First-principles data

gaseous Rh(SiH3)(chd), chd: 1,3-cyclohexadiene | ωB97X-D3(BJ) | dipole moment: 4.32 D
gaseous GeH3(NH2), name: aminogermane | ωB97M-V without VV10//ωB97X-D3(BJ) | dipole moment: 1.05 D
gaseous HfF2(NMe2)2, name: bis(dimethylamido)difluorohafnium | ωB97M-V without VV10//ωB97X-D3(BJ) | dipole moment: 2.78 D
gaseous YH, name: yttrium monohydride | ωB97M-V without VV10//ωB97X-D3(BJ) | dipole moment: 1.94 D
gaseous Ni(CH3N(CH3)CHCH(CH3)O)(dmap), dmap: 1-dimethylamino-2-propoxide | ωB97X-V (remark: spin-contaminated) | dipole moment: 1.57 D
gaseous Ru(dmbd)(CO)3, dmbd: 2,3-dimethylbutadiene | PBE0-D3(BJ) | dipole moment: 3.04 D | E(HOMO): -6.58 eV | calculated ε_LUMO − ε_HOMO: 5.87 eV | zero-point vibrational energy (ZPVE): 445.9 kJ/mol | standard absolute molar entropy, 298 K: 492 J/(mol K) | harmonic wavenumber of the strongest infrared band: 2097 cm^-1
pair of neutral Re and Au atoms in vacuum, lowest-lying state found, taken as positive with the positive pole at Au | scalar-relativistic r2SCAN | dipole moment at a separation of 1.6 Å: -1.09 D | dipole moment at a separation of 1.8 Å: 0.29 D | dipole moment at a separation of 2 Å: -0.63 D | dipole moment at a separation of 2.2 Å: -1.12 D | dipole moment at a separation of 2.4 Å: -1.69 D
an isolated pair of neutral Mo and Tl atoms, lowest electronic state found, positive if the Tl end is positive | scalar-relativistic r2SCAN | dipole moment at a separation of 1.5 Å: -2.52 D | dipole moment at a separation of 1.6 Å: -2.41 D | dipole moment at a separation of 1.8 Å: -2.09 D | dipole moment at a separation of 2 Å: -0.61 D | dipole moment at a separation of 2.2 Å: -0.70 D | dipole moment at a separation of 2.4 Å: -0.79 D
gaseous Ta(NtBu)F3, name: (tert-butylimido)trifluorotantalum | ωB97M-V without VV10//ωB97X-D3(BJ) | dipole moment: 1.48 D
pair of neutral Ar and Rh atoms in vacuum, lowest-lying state found, taken as positive with the positive pole at Rh | scalar-relativistic r2SCAN | dipole moment at a separation of 2 Å: 0.05 D | dipole moment at a separation of 2.2 Å: -0.36 D | dipole moment at a separation of 2.4 Å: -0.75 D | dipole moment at a separation of 2.6 Å: -1.86 D | dipole moment at a separation of 2.8 Å: -1.44 D | dipole moment at a separation of 3 Å: -1.07 D
gaseous SiF3(NH2), name: aminotrifluorosilane | ωB97M-V without VV10//ωB97X-D3(BJ) | dipole moment: 2.81 D
gaseous V2F6O2, the dimer of VOF3, from the crystal with space group P21/c, 4 formula units per primitive cell | rev-vdW-DF2 | dipole moment: 0.00 D | lowest ω_harm: 41 cm^-1